compound & system & functional & remark & result \\
\hline
a (110) superlattice of rock-salt SrO and BaO & 2 and 2 cation planes in turn, stress-free, space group Pmmn, pseudocubic axes a ≤ b, single domain at 0 K and fixed strain & DFT-LDA & not checked against measurements & average static dielectric constant 41.0; static permittivity ε_⊥ perpendicular to the layers 32.2; static dielectric tensor component ε_aa 42.5; b-axis static dielectric constant 42.5; static relative permittivity along the c axis 37.9 \\
tetragonal (P42/nmc) HfO2 with Al on 6.25% of the cation sites, Si on 3.12% of the cation sites and compensating vacancies on 1.56% of the O sites & stress-free, one quasi-random Hf29Al2SiO63 cell & DFT (PBEsol) & the same calculation in r2SCAN+rVV10 missed its lab check; the tetragonal cell is distorted, and is tetragonal only on average & mean strain-clamped static permittivity, electronic plus ionic 30.8; minimum principal value of the static relative permittivity tensor at fixed strain 19.5; second-largest principal static permittivity at constant strain 33.2; highest principal static relative permittivity at constant strain 39.7 \\
P21/c-phase HfO2 with an uncompensated oxygen-vacancy concentration of 3.12% of oxygen sites & pseudomorphic to the polar phase's (001) plane biaxially strained by +2%, adopting its own minimum-energy orientation, Hf32O62 cell & DFT (PBEsol) & not checked against measurements & mean strain-clamped static permittivity, electronic plus ionic 18.5; clamped static ε_⊥ with the long axis and the twofold axis in-plane 21.3; tr(ε_∞)/3 5.47; minimum principal value of the static relative permittivity tensor at fixed strain 15.5; second-largest principal static permittivity at constant strain 18.8; highest principal static relative permittivity at constant strain 21.4 \\
Hf0.5Zr0.5O2 in the tetragonal P42/nmc structure with Y replacing 6.25% of the cations, charge-balanced by vacancies on 1.56% of the O sites & film constrained in plane to the (001) net of the polar phase, biaxially strained by +1%, own lowest-energy orientation, alloy modeled by one Hf15Zr15Y2O63 SQS & DFT-LDA & the same calculation in r2SCAN+rVV10 missed its lab check; the tetragonal cell is distorted, and is tetragonal only on average & mean strain-clamped static permittivity, electronic plus ionic 37.4; clamped out-of-plane static dielectric constant with the c axis lying in the film plane 44.2; minimum principal value of the static relative permittivity tensor at fixed strain 22.9; second-largest principal static permittivity at constant strain 33.8; highest principal static relative permittivity at constant strain 55.4 \\
tetragonal (P42/nmc) ZrO2 with Mg on 3.12% of the cation sites and compensating vacancies on 1.56% of the O sites & clamped to the polar phase's (111) plane at +1% biaxial strain, in its own lowest orientation, one quasi-random Zr31MgO63 cell & r2SCAN+rVV10 & this method missed its lab check & mean strain-clamped static permittivity, electronic plus ionic 50.3; static κ normal to the film at fixed strain, fourfold axis about 55° off the film normal 36.0; minimum principal value of the static relative permittivity tensor at fixed strain 18.9; second-largest principal static permittivity at constant strain 47.5; highest principal static relative permittivity at constant strain 84.4 \\
P42/nmc HfO2 containing 12.5 cation% Gd, 6.25 cation% Ge and compensating vacancies on 3.12% of O sites & unstressed, disorder represented by a single Hf26Gd4Ge2O62 quasirandom cell & DFT (PBEsol) & the same calculation in r2SCAN+rVV10 missed its lab check; the tetragonal cell is distorted, and is tetragonal only on average & mean strain-clamped static permittivity, electronic plus ionic 33.8; minimum principal value of the static relative permittivity tensor at fixed strain 26.6; second-largest principal static permittivity at constant strain 31.3; highest principal static relative permittivity at constant strain 43.6 \\
rutile TiO2 & (110) film at 0% biaxial strain, space group P42/mnm, the ideal rutile cell's axes a ≤ b, single domain at 0 K and fixed strain & DFT-LDA & the same calculation in r2SCAN+rVV10 missed its lab check; undoped rutile TiO2 comes out much too soft & average static dielectric constant 243; static dielectric constant ε_s normal to the film plane 196; static dielectric tensor component ε_aa 196; b-axis static dielectric constant 196; static relative permittivity along the c axis 336 \\
Ge-doped polar orthorhombic (Pca2_1) ZrO2 with Ge on 3.12% of the cation sites and uncompensated vacancies on 1.56% of the O sites & unstressed, disorder represented by a single Zr31GeO63 quasirandom cell & r2SCAN+rVV10 & not checked against measurements & mean strain-clamped static permittivity, electronic plus ionic 25.6; tr(ε_∞)/3 5.09; static k value along the long a-axis at fixed strain 23.1; static dielectric constant along b at fixed strain 26.4; static k value along the polar c axis at fixed strain 27.2 \\
ZrO2 with the monoclinic P21/c structure and 18.8% cationic substitution by Ti & unstressed, disorder represented by a single Zr26Ti6O64 quasirandom cell & DFT-LDA & - & mean strain-clamped static permittivity, electronic plus ionic 22.1; minimum principal value of the static relative permittivity tensor at fixed strain 17.3; second-largest principal static permittivity at constant strain 23.2; highest principal static relative permittivity at constant strain 25.8 \\
tetragonal (P42/nmc) ZrO2 with Ce on 12.5% of the cation sites & clamped to the polar phase's (111) plane at 0% biaxial strain, in its own lowest orientation, one quasi-random Zr28Ce4O64 cell & r2SCAN+rVV10 & this method missed its lab check & mean strain-clamped static permittivity, electronic plus ionic 47.2; static κ normal to the film at fixed strain, fourfold axis about 55° off the film normal 47.0; minimum principal value of the static relative permittivity tensor at fixed strain 20.6; second-largest principal static permittivity at constant strain 59.1; highest principal static relative permittivity at constant strain 61.9 \\
monoclinic (P21/c) HfO2 with Al on 6.25% of the cation sites and F on 3.12% of the anion sites & stress-free, one quasi-random Hf30Al2O62F2 cell & r2SCAN+rVV10 & - & mean strain-clamped static permittivity, electronic plus ionic 17.3; minimum principal value of the static relative permittivity tensor at fixed strain 14.2; second-largest principal static permittivity at constant strain 18.2; highest principal static relative permittivity at constant strain 19.4 \\
tetragonal HfO2:Te (P42/nmc, Te at 6.25% of cations) & unstressed, disorder represented by a single Hf30Te2O64 quasirandom cell & DFT (PBEsol) & the same calculation in r2SCAN+rVV10 missed its lab check; the tetragonal cell is distorted, and is tetragonal only on average & mean strain-clamped static permittivity, electronic plus ionic 36.7; minimum principal value of the static relative permittivity tensor at fixed strain 23.3; second-largest principal static permittivity at constant strain 38.2; highest principal static relative permittivity at constant strain 48.5 \\